Simulation summary

At the PBEsol level, FeRh₄ZnSn₂ (P4/mmm) shows a theoretical electronic band gap of 0.00 eV.
According to PET-OMat-S (machine-learned potential), the point defect Cd_Zn in BaCaZnS₃ (Cmcm) (1-in-6 replacement) has a substitution energy E_sub of 0.55 eV.
At the LDA level, the (11-20) surface of InSn2Te3 (P-3m1) (6.6 Å film) (remark: doubtful) shows a DOS near EF (about ±0.2 eV) of 0.327 states/eV per atom.
At the HISS level, the (100) surface of BaCuCoF₆ (C2) (8.4 Å thick film) shows a total magnetic moment per atom of 0.44 μB/atom.
At the HSE06+D3 level, a sheet of TiCl2 (Fmm2) (1 layer) shows an average nearest-neighbor distance ⟨dNN⟩ of 2.439 Å, a height difference Δz between the highest and lowest atoms of 3.153 Å and a lattice constant a of 3.223 Å.
According to HSE06, the (110) surface of Pd₂AuAg₂In₂ (C2/m) (11.3 Å thick film) has a theoretical electronic band gap of 0.00 eV.
According to LDA, a vanadium-on-Cu substitution in delafossite LaCuO₂ (R3̄m) (1-in-8 replacement) (remark: doubtful: differences from other cells or methods may come from unequal k-meshes, smearings or other settings) has a largest local magnetic moment (spin contribution) of 2.137 μB.
According to HSE06, the (100) surface of Ag₂CuSnSe₄ (I4̄) (8.8 Å thick film) has a DOS near EF (about ±0.2 eV) of 0.309 states/eV per atom.
According to N12, the neutral point defect Geᵢ in LaCoIrGe₂ (I4̄m2) (25-atom supercell) has a DOS near EF (about ±0.4 eV) of 0.602 states/eV per atom.
At the SevenNet-0 (machine-learned potential) level, Ni3CuAl6 (P3m1) shows a C44 of 33.69 GPa and a Poisson's ratio (Voigt–Reuss–Hill average) of 0.366.
According to r2SCAN+D4, the point defect Ga_Zn in Mg₃ZnO₄ (Imm2) (1-in-4 replacement) has a substitution energy E_sub of 1.12 eV.
At the HSE06 level, CdHg₃Ge₂Te₈ (C2) shows a conduction-band effective mass of 0.12 m_e.
According to HISS, Zr substituting for Sr in SrPdSn3 (I4mm) (1 in 5) has a DOS near EF (about ±0.4 eV) of 0.294 states/eV per atom.
At the r²SCAN level, the point defect Hf_Cr in rock-salt chromium nitride (12.5% Hf doping) (remark: not the ground state) shows a DOS near EF (about ±0.4 eV) of 0.144 states/eV per atom, a spin polarisation near the Fermi level of 6.85 %, a net spin magnetic moment per cell of 20.36 μB and a largest local magnetic moment (spin contribution) of 2.612 μB.
According to PET-OMat-S (machine-learned potential), the point defect Sc_Ge in GeSe₂ (germanium diselenide) (I4̄2d) (1-in-10 replacement) has a substitution energy E_sub of -2.13 eV.
At the PBEsol level, the neutral point defect V_Sc (next to 2 Ge, 3 S and 1 Sc) in Sc₄GeS₂ (P2₁/m) (28-atom cell, μi = μi(pure element)) shows a formation energy E_f of 2.38 eV.